Calculated properties

A 2D form of strontium hydride iodide (P4/nmm) (2 layers) was studied in MVS, where its electron affinity (EA) equals 2.35 eV.
A (11-20) film of BaTiF6 (about 7 Å thick, with Br for the outermost F) was studied in DFT-r2SCAN, where its electron affinity (EA) equals 5.30 eV.
The (10-11) surface of geikielite (MgTiO3) (R-3) (8.3 Å film) was studied in DFT-HSE06, where its electron affinity (EA) equals 2.12 eV.
A 2D form of CaGe$_2$As$_2$ (R$\bar{3}$m) (2 layers) was studied in rVV10, where its electron affinity (EA) equals 3.92 eV.
Within DFT-r2SCAN, the (11-20) surface of In2Al2P3As (P3m1) (4.0 Å film) is found to have an electron affinity (EA) of 3.58 eV.
Within DFT-PBEsol, In$_3$AlSb$_4$ (11$\bar{2}$0) (P3m1) (11.3 Å film) is found to have an electron affinity (EA) of 3.89 eV.
Within AM05, Cd$_4$ZnSe$_2$Te$_3$ (11$\bar{2}$0) (R3m) (8.8 Å film) is found to have an electron affinity (EA) of 3.86 eV.
A 2D form of In$_2$ZrSe$_3$ (P2$_1$/m) (2 layers) was studied in r2SCAN+rVV10, where its electron affinity (EA) equals 4.07 eV.
The (110) surface of PdAg2F5 (C2/c) (9.6 Å film) was studied in DFT-HSE06, where its electron affinity (EA) equals 5.66 eV.
Zn$_3$SSe$_2$ (010) (Cc) (17.6 Å film) was studied in r2SCAN+D3(BJ)+SOC, where its electron affinity (EA) equals 3.78 eV.
InGa$_4$PAs$_4$ (11$\bar{2}$0) (R3m) (8.1 Å film) was studied in DFT-r2SCAN, where its electron affinity (EA) equals 3.90 eV.
Within DFT (LDA), rubidium hexabromotellurate (101) (I4/m) (18.6 Å film) is found to have an electron affinity (EA) of 4.16 eV.